Calculated properties

formula  case  theory  remark  result
monoclinic ZrO2  Ta_Zr-N_O pair, charge state 0, 4-fold coordinated O site, C1 symmetry  RPBE at r2SCAN's lattice  -  nitrogen–tantalum bond distance in the defect center 1.991 Å
formation of the RuCl2(OH)⁺/Cl⁻ ion pair in electron collisions with free RuCl3(OH) molecules  -  PBE0-D3(BJ)//ωB97X-D3(BJ)  not checked against measurements  thermodynamic threshold energy at 0 K 8.07 eV
non-crystalline In–Ga–Zn oxide with [In]:[Ga]:[Zn] = 1:3:2  Ga atom (bonded to 5 O; 3.84 Å from the defect) at an O vacancy (charge 0; the missing O was bonded to 1 Ga and 3 Zn; nearest metals Zn at 1.4 Å, Ga at 1.6 Å, Zn at 2.0 Å, Zn at 2.0 Å and Ga at 3.1 Å)  r2SCAN meta-GGA  such values missed their lab check; a learned potential made the glass  ⁷¹Ga quadrupole coupling constant (C_Q) 19.9 MHz; EFG asymmetry parameter η 0.76
a-Si:H with C_H = 10 at.% (simulation cell: H12Si108)  reaction Si-Si + NH3 → Si-NH2 + H-Si of one molecule with one Si-Si bond, for the bond with the lowest-lying transition state identified  rev-vdW-DF2 on r2SCAN+rVV10 geometries  barely checked against measurements; a learned potential made the glass; probably about 0.2 eV too low, to judge by coupled cluster on molecules; includes the molecule's move from another atom, where it may react more easily  E_act with respect to the molecule's most favorable state next to the bond 2.01 eV
Hf(NMe2)4/Pt(111)  molecular adsorption, coverage 0.94 nm⁻²  vdW-DF2  the same calculation in r2SCAN+rVV10 missed its lab check  adsorption energy, negative when adsorption is favourable -2.45 eV
process BF2(NH3)(g) + e⁻ → BF(NH3)(g) + F⁺(g) + 2e⁻  -  ωB97M-V//ωB97X-D3(BJ)  not checked against measurements; a ligand is only loosely held, with no true bond  thermodynamic threshold energy at 0 K 22.85 eV
T-phase (P42/nmc) HfO2 (001) film with 2 layers of metal ions and vacuum on both sides  3.6 × 3.6 × 5.2 Å cell setting, bare surfaces, lateral lattice parameters relaxed under symmetry constraints, areas from the unrelaxed slab  one-shot HSE06 on r2SCAN+rVV10 orbitals and geometries  this method missed its lab check; keeps its phase only while its symmetry is held; the k-mesh can miss a band edge  average bulk-referenced IP of the two surfaces 8.81 eV
dissociative electron attachment to gas-phase P(O)H yielding PO⁻ + H  -  ωB97M-V//ωB97X-D3(BJ)  not checked against measurements  thermodynamic threshold energy at 0 K 1.76 eV
Si3H8* dissociation to SiH3SiH2* and SiH3* on the mixed Ni/Si termination of NiSi(010) (b < a < c setting)  -  harmonic transition-state theory on r2SCAN+rVV10//rev-vdW-DF2  the same calculation in rev-vdW-DF2 missed its lab check on barriers  base-10 logarithm of the reactive sticking coefficient at 300 °C 0.0
Si(111) with one H bonded to every outermost Si atom  etch step (*Si)GeH3 + HCl(g) → *SiH + GeH3Cl(g) (HCl breaking the last Ge-Si back bond), surface area of 1.15 nm² per cell  transition-state theory on ωB97M-V//r2SCAN+rVV10  r2SCAN+rVV10 missed its lab check on barriers  log10 of the reaction rate per free site (s⁻¹) from the gas at 1 Torr and 25 °C -24.7; log10 of the reaction rate per free site (s⁻¹) from the gas at 1 Torr and 250 °C -13.1; log10 of the reaction rate per free site (s⁻¹) from the gas at 1 Torr and 600 °C -6.7; log10 k (k in s⁻¹) at 25 °C, starting from the adsorbed state -17.9
low-density amorphous InGaZnO4 (5.53 g/cm³)  O atom (neighbours Ga at 1.81 Å (which has 4 O), Zn at 1.99 Å (4 O), In at 2.06 Å (4 O); 1.8 Å from the defect) at an O vacancy (charge +2; the missing O was bonded to 3 In and 1 Ga; nearest metals Ga at 2.1 Å, In at 2.4 Å, In at 2.4 Å, In at 2.6 Å and In at 3.1 Å)  LAK with a full core hole on r2SCAN geometries  such values missed their lab check; a learned potential made the glass  O K-edge onset energy relative to that of the same atom in the defect-free cell 0.67 eV; shift in the center of gravity of the O K-edge absorption relative to the same atom without the defect -0.13 eV
single Cu adatom on the Mo(110) surface alloy with 25 at.% Pd in the outermost layer  -  transition-state theory on RPBE with r2SCAN+rVV10's prefactor  not checked against measurements; the added element's arrangement is assumed; the prefactor is assumed, and may be tenfold off  rate per path of the adatom exchange mechanism with a surface-layer atom at 25 °C 350 s⁻¹; rate per path of the adatom exchange mechanism with a surface-layer atom at 100 °C 32000 s⁻¹; rate per path of the adatom exchange mechanism with a surface-layer atom at 250 °C 5.5e+06 s⁻¹; rate per path of the adatom exchange mechanism with a surface-layer atom at 400 °C 9.6e+07 s⁻¹
a-SiOₓ with x = 1.5 and one extra Zn atom  charge state +1, EF at midgap, averaged over the lowest-energy site of each cell  PBEsol on r2SCAN geometries  not checked against measurements; the glass is a bond-switching model  dissolution energy relative to bulk Zn 2.93 eV; solution energy relative to a free Zn atom 1.34 eV
CH4 adsorbed on bare α-MoO3(010)  coverage 0.77 per nm², intact  r2SCAN+rVV10  -  net charge of the adsorbed species by Bader partitioning 0.01 e; VL shift upon adsorption -0.07 eV
CH3C(C)CH2_ads on rhodium (111)  -  optB88-vdW//rev-vdW-DF2  the same calculation in rev-vdW-DF2 missed its lab check  ΔE_form (ref. CH4(g) and H2(g)) 2.99 eV
a-Al2O3 with an OH site density of 7.2 sites/nm²  reaction [C6H6N]* + Ru(tmm)(CO)3 → [C6H6N]Ru(tmm)(CO)2* + CO (Ru(tmm)(CO)3 = tricarbonyl(trimethylenemethane)ruthenium) at a full inhibitor layer of aniline (bound by aniline + OH* → C6H6N* + H2O; 4.5 per nm²), less one molecule per cell,, surface cell area 1.11 nm², p = 10 Pa  transition-state theory on ωB97M-V//r2SCAN+rVV10  not checked against measurements; an unconfirmed saddle; one patch of a glass that a learned potential made; the slab has a lower form; with estimated vibrations  Arrhenius activation energy Ea with the adsorbed state as initial state, T = 250 °C 1.51 eV; log10 of the surface reaction rate constant relative to the adsorbed state, k in s⁻¹, T = 250 °C -2.6; log kb (base 10, backward reaction, s⁻¹) at 250 °C 7.6; log10 of the reaction probability per surface collision at 250 °C -15.9